1. rubidium copper fluoride RbCuF4 in No. 123: DFT-r2SCAN density 4.19 g cm⁻³, energy relative to competing phases -18 meV per atom, energy of cohesion 3.55 eV atom⁻¹